Calculated properties

A (11-20) film of SrAlSiH (about 8 Å thick, with F for the outermost H) was studied in DFT-PBEsol, where its height difference Δz between the highest and lowest atoms equals 8.583 Å and its nearest-neighbour distance from a substitution site to the rest of the slab equals 1.754 Å.
Na substituting for Ca (next to 5 Ca, 8 Mg and 1 Sc) in Ca3Mg4Sc (P4/mmm) (1 in 12) was studied in DFT-PBEsol, where its average DOS within approximately ±0.4 eV of the Fermi level equals 0.909 states/eV per atom.
Within DFT-r2SCAN, Hf$_2$NbWC$_4$ (C2/m, No. 12) is found to have an average DOS within approximately ±0.2 eV of the Fermi level of 0.314 states/eV per atom.
The (110) surface of PtPdZn4 (C2/m) (13.4 Å film) was studied in PET-MAD-S 1.6 (machine-learned potential), where its surface energy equals 1.34 J/m².
FeCu$_2$Al$_2$In$_2$ (F222, No. 22) was studied in TM, where its net magnetic moment μ equals 0.23 μ_B/atom.
Se substituting for O (site 1 of 2) in BaRh4O8 (R-3m) (1 in 16) was studied in M08-HX, where its calculated widest DOS gap near the Fermi level E$_F$ equals 2.590 eV and its calculated highest occupied to lowest unoccupied eigenvalue gap equals 2.389 eV.
Within PET-OMat-S (machine-learned potential), the $\mathrm{Pd_{Pt}}$ defect (site 1 of 4) in CoPt$_7$Ni$_6$ (C2/m, No. 12) (substituted fraction x = 1/21) is found to have a substitution energy E$_{sub}$ of 0.20 eV.
Within r2SCAN+D3(BJ), Zn substituting for Ni in O1-NiO2 (P-3m1) (5.56% Zn) is found to have a total spin moment per cell of 2 μB and a highest spin magnetic moment among all atomic sites of 0.287 μB.